amorphous Ga-Zn oxide (Ga:Zn = 2:1), O atom (bonded to 2 Ga and 1 Zn at 1.81 to 2.08 Å), defect-free, quenched sample 3
functional: r2SCAN meta-GGA
remark: such values missed their lab check; a learned potential made the glass
quadrupole coupling C_Q of ¹⁷O: 3.28 MHz
field-gradient asymmetry η: 0.72

amorphous ternary oxide containing gallium and zinc in a mole ratio of 1 to 5, O atom (bonded to 4 Zn at 1.96 to 2.05 Å) (the higher in coupling of 2 such), pristine, quenched model 6
functional: r2SCAN meta-GGA
remark: such values missed their lab check; a learned potential made the glass
quadrupole coupling C_Q of ¹⁷O: -2.00 MHz
field-gradient asymmetry η: 0.78

amorphous ternary oxide containing gallium and zinc in a mole ratio of 1 to 2, O atom (neighbours Ga at 1.82 Å (which has 4 O), Ga at 1.89 Å (4 O), Ga at 1.91 Å (4 O); 2.5 Å from the defect) at an O vacancy (charge +2; the missing O was bonded to 2 Ga and 2 Zn; nearest metals Zn at 2.1 Å, Ga at 2.2 Å, Ga at 2.5 Å, Zn at 2.6 Å and Zn at 3.1 Å)
functional: HSE06 on r2SCAN geometries
remark: such values missed their lab check; a learned potential made the glass; includes a lasting rearrangement of the glass
quadrupole coupling C_Q of ¹⁷O: 6.56 MHz
field-gradient asymmetry η: 0.23

amorphous ternary oxide containing indium and zinc in a mole ratio of 2 to 1, O atom (bonded to 3 In and 1 Zn; 3.66 Å from the defect) at an O vacancy holding one H (charge +1; as H on metal; the missing O was bonded to 3 In and 1 Zn; nearest metals In at 2.0 Å, Zn at 2.2 Å, In at 2.2 Å, In at 2.7 Å and Zn at 3.3 Å)
functional: LAK on r2SCAN geometries
remark: such values missed their lab check; a learned potential made the glass
quadrupole coupling C_Q of ¹⁷O: -1.80 MHz